{"formula": "O vacancy near the amorphous Al2O3/amorphous In3GaZn2O8 interface", "case": "interface 2, depth 2.8 Å into a-In3GaZn2O8, CN(Ga) = 1, CN(In) = 1, CN(Zn) = 1", "xc": "HSE06 hybrid DFT", "remark": "one site in one model", "total spin magnetic moment (q = +1) [Bohr magnetons]": 1, "minimum cross-vacancy Zn-In distance, q = +1 [Å]": 3.00, "highest Hirshfeld atomic spin density, on In, q = +1 [Bohr magnetons]": 0.29}
{"formula": "Na_W point defect in suspended monolayer 2H-WSe2", "xc": "HSE06 hybrid DFT", "remark": "such sites, shapes and spins missed their lab check", "net magnetic moment from spin at q = +1 [Bohr magnetons]": 0.0, "Na–Se bond length to the nearest neighbor (q = +1) [Å]": 2.71, "Na Bader charge, charge state +1 [e]": 0.80, "net magnetic moment from spin at q = 0 [Bohr magnetons]": 1, "Na–Se bond length to the nearest neighbor (q = 0) [Å]": 2.70, "Na Bader charge, charge state 0 [e]": 0.80}
{"formula": "Ge_Mo point defect in suspended monolayer 2H-MoS2", "xc": "HSE06 hybrid DFT", "remark": "the spin is unsure; such sites, shapes and spins missed their lab check", "net magnetic moment from spin at q = +1 [Bohr magnetons]": 3, "net magnetic moment from spin at q = 0 [Bohr magnetons]": 2}
{"formula": "SiO2 on Si(001)", "case": "Si dangling bond (backed by three Si, a model of the Pb1 centre) with B in place of the Si near the interface, 0.7 Å into the Si from interface 2", "xc": "HSE06 hybrid DFT", "remark": "one site in one model", "total spin magnetic moment (q = 0) [Bohr magnetons]": 0.00, "d_min of the B atom (bond to Si, q = 0) [Å]": 2.028, "net atomic charge on the B atom from IAO population analysis, charge state 0 [e]": -0.50}
{"formula": "an O vacancy near the interface of amorphous SiO2 on amorphous InGaZnO4 (model 2)", "case": "2.3 Å into the amorphous InGaZnO4 from interface 1, at a site bonded to 1 Ga + 1 In + 1 Zn", "xc": "HSE06 hybrid DFT", "remark": "one site in one model; the defect moves or rebonds away from this site", "total spin magnetic moment (q = +2) [Bohr magnetons]": 0.00, "minimum cross-vacancy Ga-Zn distance, q = +2 [Å]": 3.26}
{"formula": "O vacancy near the amorphous HfO2/amorphous InGa3Zn2O8 interface", "case": "interface 1, depth 0.7 Å into a-InGa3Zn2O8, CN(Ga) = 1, CN(Hf) = 1, CN(Zn) = 1", "xc": "HSE06 hybrid DFT", "remark": "one site in one model", "total spin magnetic moment (q = 0) [Bohr magnetons]": 0.00, "minimum cross-vacancy Ga-Zn distance, q = 0 [Å]": 2.43}
{"formula": "an O vacancy with added N near the interface of amorphous HfO2 on amorphous In3GaZn2O8", "case": "0.0 Å into the amorphous HfO2 from interface 2", "xc": "HSE06 hybrid DFT", "remark": "one site in one model", "total spin magnetic moment (q = 0) [Bohr magnetons]": 1, "d_min of the N atom (bond to Zn, q = 0) [Å]": 1.984, "net atomic charge on the N atom from IAO population analysis, charge state 0 [e]": -0.90, "highest Hirshfeld atomic spin density, on N, q = 0 [Bohr magnetons]": 0.71}
{"formula": "extra carbon atom in an interstitial position near the SiO2/SiC(11-20) boundary (4H polytype)", "case": "amorphous SiO2 side of interface 1, depth 4.7 Å, bound to 2 O and 1 Si in the +2 charge state, 1 O and 2 Si in the -2 state", "xc": "HSE06 hybrid DFT", "remark": "one site in one model", "total spin magnetic moment (q = -2) [Bohr magnetons]": 0.00, "d_min of the C atom (bond to O, q = -2) [Å]": 1.464, "net atomic charge on the C atom from IAO population analysis, charge state -2 [e]": -0.88}